Simulation summary

a mean-field microkinetic model on rev-vdW-DF2 (worse than guessing on published processes) predicts that thermal ALD of IrAl on Al/Ir-terminated IrAl(110) from Ir(acac)3, then Al(CH3CH(CH2)CH3)3 (doses: 10 Pa for 2 s then 100 Pa for 10 s, with 5 s purges, acac: acetylacetonate) (remark: this model missed its lab check; the model has no sink for the precursor's carbon, so any that stays limits growth; no growth of IrAl, with solid C favoured; that may be false, as this functional puts deposition too far uphill) has a net GPC (Al, 100 °C) of 0.00 atoms/nm², a net GPC (Ir, 100 °C) of 0.00 atoms/nm², a net GPC (Al, 200 °C) of 0.00 atoms/nm² and a net GPC (Ir, 200 °C) of 0.00 atoms/nm².
r2SCAN ΔSCF on r2SCAN+rVV10 geometries predicts that a C atom (in C6H6N; bonded to N and 2 C, and to Mo of the surface) of the adsorbed product of the step aniline → NHPh* + H* (aniline dissociates at a bond to H) on pristine Mo(110) (adsorbate coverage of 0.89 per nm²) (remark: not checked against measurements; the product may have lower forms) has a core-level C 1s binding-energy shift (relative to C bonded to N and 2 C in gaseous aniline, after adding the adsorbate-free surface's work function) of -1.48 eV, an initial-state part of the C 1s shift (relative to C bonded to N and 2 C in gaseous aniline, after adding the adsorbate-free surface's work function) of 1.59 eV and a final-state (screening) part of the C 1s shift (relative to C bonded to N and 2 C in gaseous aniline, after adding the adsorbate-free surface's work function) of -3.07 eV.
ωB97M(2)//PBE0-D3(BJ) predicts that the gas-phase reaction GaEt3 + H2O → GaEt2(OH) + C2H6 (remark: not checked against measurements; the barrier from the reactants' complex may be much higher) has a one-step enthalpic barrier at 298 K, measured from the isolated reactants of 44.0 kJ/mol.
r²SCAN predicts that a Ga atom (bonded to 4 O and 1 H; to 4 O without the defect; 2.11 Å from the defect) at interstitial H (charge -1; as H on metal; nearest metals In at 2.0 Å, Ga at 2.1 Å, In at 2.2 Å, Ga at 2.6 Å and Ga at 3.0 Å) in non-crystalline In–Ga–Zn oxide with [In]:[Ga]:[Zn] = 2:2:1 (remark: not checked against measurements; a learned potential made the glass; usually not the lowest form at this charge; without the cell's charged background, about 0.2 eV higher per unit of positive charge; with the core hole its sign may differ) has an initial-state gallium 1s core-electron binding energy minus its mean value in the film without defects of -0.09 eV and an initial-state Ga 1s core-level binding energy shift relative to the same atom in the defect-free structure of -0.02 eV.